scandium bismuth telluride (Sc5BiTe4) in Immm, (010)-oriented surface, 11.7 Å thick film
functional: EV93
density of states N(E) averaged over approximately E_F ± 0.2 eV: 0.698 states/eV per atom

yttrium scandium aluminum oxide (Y2ScAlO6) in P21/c, point defect La_Y, 1 out of 8
functional: DFT-HSE06
lattice parameter a: 5.318 Å
unit cell dimension b: 5.542 Å
unit-cell edge length c: 9.294 Å
average of the 8 shortest interatomic distances from the doping site: 2.532 Å
volume change per atom: 1.181 %

V6SnGe in Pm-3, neutral Sn vacancy, 32-atom cell, from the pure elements
functional: r²SCAN+rVV10
energy of formation: 4.1 eV

ZrIr2In intermetallic in I4/mmm, (100)-oriented surface, 6.4 Å thick film
functional: DFT-PBEsol
E_surf: 2.1 J m-2

FeCo4Ni8 in C2/m, (001) surface, 10.1 Å film
functional: PBEsol+SOC
workfunction: 4.3 eV

SrAgO2 in C2/m, Au substituting for Ag (10-fold site), 1 in 6
functional: DFT-r2SCAN
lattice parameter a: 7.168 Å
unit cell dimension b: 9.628 Å
unit-cell edge length c: 3.589 Å
average of the 2 shortest interatomic distances from the doping site: 2.022 Å
volume change per atom: 0.469 %

La4As2SbBi in P2/m, point defect H_i⁰, 32-atom host supercell, chemical potentials taken from the elemental phases
functional: rVV10
remark: doubtful: it includes the strain energy of another functional's geometry
energy of formation: 0.4 eV

Zn3STeSe in Cc
functional: PET-MAD-S 1.6 (machine-learned potential)
polycrystalline shear wave velocity: 2.366 km/s
Debye temperature (elastic): 274.8 K

gallium aluminum germanide (GaAlGe) in F-43m, (110)-oriented surface, 8.8 Å thick film
functional: DFT-r2SCAN
calculated band gap E_g: 0.0 eV

HfV3Co4Si4 in Pm
functional: DFT-r2SCAN
heat of formation: -0.6 eV/atom

MnPt2Cu5 intermetallic in Pbam
functional: DFT-PBEsol
density of states N(E) averaged over approximately E_F ± 0.4 eV: 0.372 states/eV per atom
largest local spin magnetic moment μ_spin: 3.657 μB

Co4Pd in R-3m, (11-20) surface, 5.1 Å film
functional: DFT-PBEsol
workfunction: 4.5 eV

Ge2SbTe2Se in Pm
functional: HISS+SOC
remark: doubtful: it includes the strain energy of another functional's geometry
ΔH_mix relative to Ge2SbSe3 (P21/m) and Ge2SbTe3 (P21/m): 5.198 meV per atom

Ta3Mo5 intermetallic in I4mm, (100)-oriented surface, 4.5 Å thick film
functional: r²SCAN+SOC
remark: doubtful: it includes the strain energy of another functional's geometry
E_surf: 3.0 J m-2

Cu2SiSe4 in I-42m, (101)-oriented surface, 14.2 Å thick film
functional: PBEsol+DMFT
maximum PM-phase persistent d-shell moment: 0.029 μB
maximum instantaneous local moment of a d shell: 0.436 μB
effective mass enhancement: 1.010

Sc4BiTe3 in I4/mmm
functional: DFT-PBEsol
density of states N(E) averaged over approximately E_F ± 0.4 eV: 0.669 states/eV per atom